Formula	Space group	Case	Functional	Result
Y₃GaSe₄S₂	P1	-	HSE06	mean Se NN distance 2.495 Å
MgV₂O₅	Cmcm	Cd substituting for vanadium (Cd_{V}), with 8.33% cadmium	mBEEF	calculated energy separation between the highest filled and lowest empty states 0.000 eV
KReF₆	R3̄m	-	PBEsol	magnetic moment per atom 0.25 μ_B/atom
Ag2AuIn	Fm-3m	-	PBEsol	mean density of states in a window of roughly ±0.4 eV centred on E_F 0.266 states/eV per atom